Computed values

compound	space group	case	functional	remark	result	expt.
Co2 Ni1 Ti1	P4/mmm	-	r²SCAN	doubtful	atomic volume 11.6 Å³ per atom	-
Ni1 Rh1	P4/mmm	-	DFT-LDA	-	ρ0λ within the basal plane 4.014 10⁻¹⁶ Ω m²; c-axis resistivity–mean free path product 4.190 10⁻¹⁶ Ω m²	-
tetragonal zircon BiVO4	I41/amd	+0.75% biaxial strain in the (001) plane	PET-OMAD-S (machine-learned potential)	-	min. optical phonon freq. at Γ (imag. as negative) 71.46 cm-1	-
BaSr3Cl4F4	I4mm	-	GGA-PBEsol	-	me* 0.49 m_0	-
S4 Sn1 Th1 Tl2	P2/m	-	GGA-PBEsol	doubtful	static relative permittivity 41.8	-
WHfO4	Imm2	on the lattice of WTiO4	r²SCAN	-	mean density of states in a window of roughly ±0.2 eV centred on EF 0.247 states/eV per atom	-
Co3 Mo2 Ni1	P6̄m2	-	r²SCAN	-	atomic volume 12.5 Å³ per atom	-
NaFeS3	R-3	-1% biaxial strain in the (0001) plane	PET-MAD-S 1.6 (machine-learned potential)	doubtful: it relaxed to a cell whose proportions differ from the given one's by over 8%	min. optical phonon freq. at Γ (imag. as negative) 52.74 cm-1	-
Ga1 In1 S2	R3m	-1% biaxial strain in the (0001) plane	HSE06+D3(BJ)	-	computed smallest direct gap 2.216 eV	-
CuAu-ordered InGaSb₂	-	1 + 1 superlattice	PBE0	-	computed band gap 0.91 eV	Ga0.5In0.5Sb (alloy, F-43m): band gap = 0.34 eV
In1 Pt1 Zn1 Zr1	Imm2	-	BEEF-vdW	-	mean density of states in a window of roughly ±0.4 eV centred on EF 0.378 states/eV per atom	-
RuO4	C2/c	-	HSE06+D3	-	cell length a 9.405 Å; lattice parameter b 4.512 Å; cell length c 8.625 Å; theoretical density 3.349 g/cm3; mean distance to the closest neighbouring atom 1.670 Å; lattice parameter β (conventional cell) 116.6 °	density = 3.29 g/cm³ (monoclinic, relative density)
As1 Lu1 O8 P1 Y1	I4̄m2	on the lattice of YLuVAsO8	r²SCAN	-	static relative permittivity 10.9	-
Ge1 Hf1 Mo1	Pnma	+1.5% biaxial strain in the (100) plane	HISS	-	atomic volume 17.1 Å³ per atom	-
potassium cyanide	Cc	-	DFT-LDA	-	formation energy from the elements -0.25 eV per atom	KCN (Fm-3m): formation enthalpy = -26.9 kcal/mol (298 K)
Cu3 Ir1	I4/mmm	-	r²SCAN	-	atomic volume 12.3 Å³ per atom	-
Ba1 Mg1 P2 Sr1	Cmc2₁	-	PBE0	-	min. optical phonon freq. at Γ (imag. as negative) 65.07 cm-1	-
YSc2Ga2N5	I4/mmm	-	SevenNet-0 (machine-learned potential)	without LO-TO splitting	highest optical phonon frequency at Γ 696 cm-1	-
As1 Ga4 In2 N2 Sb3	P1	-	vdW-DF3-opt2	doubtful: it includes the strain energy of another functional's geometry	excess enthalpy over a mechanical mixture of Imm2 Ga₂InNSb₂ and Imm2 Ga₂InNAs₂ 11.24 meV per atom	-
MgSc2GeO6	P-3m1	-	LDA+SOC	-	min. optical phonon freq. at Γ (imag. as negative) 52.93 cm-1	-
NbRuMo	P3m1	-	SevenNet-l3i5 (machine-learned potential)	-	formation energy from the elements -0.16 eV per atom	-
CsRbCaBrI3	Imm2	-	GGA-PBEsol	-	mean clamped-ion dielectric constant 3.172; mean long-wavelength refractive index 1.781	-
Mg1 O4 S4 Zn7	Cm	-	SevenNet-l3i5 (machine-learned potential)	-	formation energy from the elements -1.16 eV per atom	-
Ag1 Cu1 F6	R3̄	-	HSE	-	computed band gap 2.46 eV	-